Calculations on H$_2$SO$_4$-assisted hydrolysis of the Si–N bond in the silicon nitride cluster model Si(NHSiH$_3$)$_2$(OH)-NHSiH$_3$ in aqueous solution (associative mechanism, 3 additional explicit waters, preformed etchant complex at 1 mol/L) with LC-ωPBE-D3(BJ)/SMD//B3LYP-D4 (remark: this method missed its lab check) yield a Gibbs free energy change for forming the third intermediate (adduct) from the isolated reactants at 25 °C of -8.5 kJ mol⁻¹.
With ωB97M-V/SMD//B3LYP-D4, we obtain for aqueous-phase Si–N bond breaking by H$_3$PO$_4$ in silicon nitride modeled by the SiF$_3$-NHSiH$_3$ cluster (associative pathway, 6 additional explicit waters, etchant concentration 1 mol/L) (remark: this method missed its lab check) a Gibbs free energy change for forming the third intermediate (adduct) from the isolated reactants at 25 °C of -34.2 kJ mol⁻¹, a ΔG(TS4) vs. separated reactants (H transfer, 25 °C) of -23.3 kJ mol⁻¹, a free energy ΔG of the fourth reaction intermediate referenced to infinitely separated reactants (adduct, 25 °C) of -29.9 kJ mol⁻¹, a Gibbs energy change from the separated reactants to the fifth transition state (Si–N bond rupture) at 25 °C of 9.8 kJ mol⁻¹ and a ΔG(separated reactants → product complex) at 25 °C of -44.7 kJ mol⁻¹.
Calculations on the silicon nitride wet-etch step in which two HF molecules cleave the Si-N bond of the model cluster Si(NH$_2$)(OH)$_2$-N(SiH$_3$)$_2$ in water (associative mechanism, 3 additional explicit waters, preformed etchant complex at 1 mol/L) with ωB97M-V/C-PCM//B3LYP-D4 (remark: this method missed its lab check) yield a Gibbs free energy change for forming the third intermediate (adduct) from the isolated reactants at 25 °C of -40.1 kJ mol⁻¹, a ΔG(TS4) vs. separated reactants (3 H transfers, 25 °C) of -1.7 kJ mol⁻¹, a free energy ΔG of the fourth reaction intermediate referenced to infinitely separated reactants (adduct, 25 °C) of -56.8 kJ mol⁻¹, a Gibbs energy change from the separated reactants to the fifth transition state (Si–N bond rupture) at 25 °C of -40.8 kJ mol⁻¹ and a ΔG(separated reactants → product complex) at 25 °C of -84.2 kJ mol⁻¹.